{"compound": "non-crystalline Al-Sn-Zn oxide with Al, Sn and Zn in a 1:2:4 molar ratio", "method": "HSE06 hybrid DFT", "remark": "a learned potential made the glass; not checked against measurements", "fraction of the lowest unoccupied orbital localized on Al [%]": 3, "fraction of the lowest unoccupied orbital localized on Sn [%]": 20, "fraction of the lowest unoccupied orbital localized on Zn [%]": 26, "fraction of the lowest unoccupied orbital localized on O [%]": 52}